With HSE, we obtain for In12P6As3Bi2Sb in No. 1 (remark: doubtful: it includes the strain energy of another functional's geometry) an energy of mixing from In4P2AsSb and In4P2AsBi in the Cm structure of 2.228 meV/atom.